Calculated properties

Compound, Symmetry, Case, Functional, Remark, Result
monoclinic In₂AlGaAs₂Sb₂, #6, under biaxial strain of +1.5% in the (001) plane, DFT-PBEsol, -, volume 28.9 Å³ per atom
monoclinic AuInSTe, #9, -, r²SCAN+SOC, doubtful, mean electron effective mass 0.38 electron masses